DFT results

reaction AsH$_2$(OH)(g) + e⁻ → AsH$_2$⁺(g) + OH(g) + 2e⁻
functional: PBE0-D3(BJ)//ωB97X-D3(BJ)
remark: not checked against measurements
thermochemical threshold energy at 0 K: 12.65 eV

cubic diamond (carbon), H$_{C}$, neutral, 1 unpaired electron, H relaxed off the site, 1e20 defects/cm³
functional: HSE06 (partly with r2SCAN force constants) + T-matrix and Boltzmann transport
remark: the same calculation in r2SCAN missed its lab check; leaves out scattering by the defect's spin or reorientation; from a small supercell, whose images affect the defect strongly
mean phonon-defect scattering rate (4 THz): 0.58 ns⁻¹
mean phonon-defect scattering rate (6 THz): 3.2 ns⁻¹
mean phonon-defect scattering rate (8 THz): 12 ns⁻¹
mean phonon-defect scattering rate (12 THz): 84 ns⁻¹
mean phonon-defect scattering rate (16 THz): 180 ns⁻¹
mean phonon-defect scattering rate (24 THz): 120 ns⁻¹

RhPb (space group P6/mmm), r2SCAN structure
functional: LAK
product ρλ of resistivity and mean free path (constant mean free path, along a): 47.8 ×10⁻¹⁶ Ω m²
product ρλ of resistivity and mean free path (constant mean free path, along c): 6.58 ×10⁻¹⁶ Ω m²
product ρλ of resistivity and mean free path (constant mean free path, from the conductivity's mean over directions): 15.5 ×10⁻¹⁶ Ω m²

initially bare NiAl(110), after adsorbing 8.7 Br per nm², 0.92 nm² cell
functional: RPBE//r2SCAN+rVV10
remark: r2SCAN+rVV10 missed its lab check on level shifts
work function: 4.45 eV
change in work function from the unmodified surface: -0.17 eV

gallium monoarsenide (space group F-43m, no. 216), ordered alloy formed by replacing 1 out of every 8 As atoms with S, neutral Ga8As7S cell of symmetry F-43m, in tension along [111], other stresses relaxed
functional: r²SCAN
true tensile stress (at 1% tensile strain): 1.00 GPa
true tensile stress (at 2.5% tensile strain): 2.44 GPa
true tensile stress (at 5% tensile strain): 4.85 GPa
true tensile stress (at 7.5% tensile strain): 7.05 GPa
true tensile stress (at 10% tensile strain): 8.79 GPa
true tensile stress (at 11.2% tensile strain): 9.17 GPa

the gas-phase dissociation ReO3Br → ReO3 + Br
functional: PBE0-D3(BJ)//ωB97X-D3(BJ)
remark: not checked against measurements
bond dissociation energy at 0 K: 3.65 eV

AlN(0001) with NH$_2$ and NH$_3$ coadsorbed in a 3:1 ratio and occupying all top-layer Al sites, band of the wag of NH2 bonded to Al (mixed with the rock of NH2 bonded to Al; motion of the slab's own bonds; the highest in wavenumber of 3 such; one mode per cell), 1.0 nm² cell
functional: rev-vdW-DF2
remark: not checked against measurements; the slab has an unscreened polarization field
infrared intensity (per cell, field normal to the surface): 8.8 km/mol

cubic yttrium sesquioxide (space group Ia-3, no. 206), Gd$_{Y}$, on the 24d site with 6 O neighbours at a mean 2.28 Å
functional: DD-RSH-CAM
remark: this charge state isn't settled
distance from the Gd atom to its nearest neighbour, O (charge -2): 2.27 Å
displacement of the Gd atom from the lattice site (charge -2): 0.24 Å

amorphous InGaZnO4, Zn atom (bonded to 5 O; 3.88 Å from the defect) at an O vacancy holding one H (charge -1; as H on metal; the missing O was bonded to 1 In, 1 Ga and 2 Zn; nearest metals Ga at 1.7 Å, Zn at 2.0 Å, Zn at 2.4 Å, In at 3.1 Å and Ga at 3.2 Å)
functional: r²SCAN
remark: not checked against measurements; a learned potential made the glass; it may ionize in a larger cell; metals trap two of the electrons, and in HSE06 such forms are almost never as stable as charge +1; without the cell's charged background, about 0.2 eV higher per unit of positive charge; with the core hole its sign may differ
initial-state Zn 1s binding-energy shift (relative to its element's mean in the defect-free film): 0.08 eV
initial-state Zn 1s binding-energy shift (relative to the same atom without the defect): -0.09 eV

non-crystalline In–Ga–Zn oxide with [In]:[Ga]:[Zn] = 1:3:2, O atom (bonded to 2 In and 1 Ga; 2.92 Å from the defect) at interstitial H (charge -1; as H on metal; nearest metals In at 1.7 Å, Zn at 1.9 Å, Ga at 2.3 Å, Ga at 2.9 Å and In at 3.3 Å)
functional: LAK on r2SCAN geometries
remark: such values missed their lab check; a learned potential made the glass; usually not the lowest form at this charge
quadrupole coupling C_Q of ¹⁷O: 2.84 MHz

wurtzite AlN doped with Sc (41.7% of all cation sites), with the dopants filling adjacent c-planes in sequence, stress-free, Al28Sc20N48 cell
functional: r2SCAN+rVV10
lattice constant a: 3.269 Å
lattice constant c: 5.163 Å

the gas-phase dissociative electron attachment e⁻ + AlF2Br → AlF2 + Br⁻
functional: r2SCAN-D4//ωB97X-D3(BJ)
remark: not checked against measurements
thermochemical threshold energy at 0 K: 0.90 eV

wurtzite-structure BeO with 41.7% of its cation sites occupied by Zn, stress-free, one quasi-random Be28Zn20O48 cell
functional: LDA
remark: not checked against measurements
electromechanical coupling kt²: 2.9 %

intermediate of the gas-phase ligand exchange Ti(N(CH3)2)2Cl2 + AlH3 → TiH(N(CH3)2)Cl2 + AlH2(N(CH3)2), singlet, with both the old and the new bonds
functional: ωB97X-D3(BJ)
Al-N distance (bond that the reaction forms): 1.93 Å
Al-N Mayer bond order (bond that the reaction forms): 0.65

aqueous cleavage of the Si-N bond of Si(NH2)2-NH in the ring Si(NH2)2NH(SiH2NH) (a cluster model of silicon nitride) by F⁻, 3 further explicit waters, etchant at 1 mol/L, associative path
functional: ωB97M-V/SMD//B3LYP-D4
remark: this method missed its lab check; ωB97M-V's Si-N barriers are far below those from measured etch rates
Gibbs energy barrier at 25 °C (largest rise from the reactants or any minimum reached first): 54.7 kJ/mol
log10 of the Eyring rate per bond in s⁻¹ (25 °C, 1 mol/L of etchant): 3.2
log10 of the second-order Eyring rate constant per bond in L mol⁻¹ s⁻¹ (25 °C, dilute limit): 3.2

dissociation of BHFCl⁻ into BFCl and H⁻ in the gas phase
functional: ωB97M-V//ωB97X-D3(BJ)
remark: not checked against measurements; the ion is at best metastable
dissociation energy at 0 K: 3.48 eV